Computed values

With optB88-vdW, we obtain for NbW3Se2S2Te4 [Pm] an energy of mixing from NbW3Se4Te4 and NbW3S4Te4 in the Pm structure of -0.481 meV/atom.